DFT results

Formula & Space group & Case & Theory & Result \\
\hline
NaSrBi & P-62m & - & WC & formation energy -0.8 eV per atom \\
ScCo$_4$Sn$_2$Ge$_4$ & No. 121 & (001)-oriented surface, 4.1 Å thick & r²SCAN & density of electronic states g(E) within roughly 0.2 eV on either side of the Fermi level 0.654 states/eV per atom \\
Sr$_3$Fe$_2$O$_7$ & No. 139 & substitutional C impurity at the O site ($\mathrm{C_{O}}$) (site 1 of 3), 1 out of 28 & r²SCAN & unit-cell edge length a 3.859 angstrom; lattice parameter c 19.95 angstrom; ⟨d⟩ from the doped site to its 2 NNs 1.883 angstrom; atomic volume change ΔΩ/Ω$_0$ 0.682 % \\
NbW$_2$Mo & No. 216 & (110)-oriented surface, 6.7 Å thick & WC & density of electronic states g(E) within roughly 0.2 eV on either side of the Fermi level 1.039 states/eV per atom \\
Cs2SnCl2I2 & I4/mmm & (100) surface, 8.3 Å film & GGA-PBEsol & γ$_{surf}$ 0.2 J m⁻² \\
Rh3CoGa4 & P4/mmm & (110) surface, 4.2 Å film & HSE & density of electronic states g(E) within roughly 0.2 eV on either side of the Fermi level 0.401 states/eV per atom; DOS spin polarization near E$_F$ -4.03 %; maximum spin magnetic moment on a single atom 1.795 Bohr magnetons \\
Rh2ZnSn4 & R-3m & (10-11) surface, 11.1 Å film & HSE12s & work function Φ 4.5 eV \\
Cu2Ag2TiTe4 & C2 & - & optB88-vdW & average electron effective mass 1.23 mₑ \\